First-principles data

When Sr9FeO10 [C2/m] is calculated with r2SCAN+U, the D_calc is 4.93 g/cm³ and the energy above the lowest-energy combination of other phases is 49 meV/atom. We ran DD-r2SCANH with spin-orbit coupling on orthorhombic Cs2Te [Pnma] and found that its DD-r2SCANH minimum direct gap minus fundamental gap is 0.00 eV. When orthorhombic Sr6NiCdSn [Immm] is calculated with r2SCAN meta-GGA, the site magnetic moment (max.) is 0.27 Bohr magnetons, the net magnetization is 0.00 T, the magnitude of the spin polarisation of the Fermi-level density of states is 1 % and the min(E_non-FM) − EFM is -5 meV per magnetic atom. We ran r2SCAN+rVV10 on hexagonal CsCaSb [P63/mmc] and found that its volume is 44.9 Å^3/atom.